breaking of the Si–O bond by an aqueous H2PO4⁻ ion in a Si(NH2)3-OSiH3 cluster representing silicon oxynitride, 3 further explicit waters, etchant at 1 mol/L, associative path
functional: PBE0-D3(BJ)/SMD//B3LYP-D4
remark: this method missed its lab check; probably overstates the barrier, as another protonated group would leave first
overall free-energy barrier ΔG‡ (25 °C, largest climb from the reactants or any earlier minimum): 93.7 kJ mol⁻¹
log10 of the Eyring rate constant per bond (s⁻¹) at 25 °C and 1 M etchant: -3.6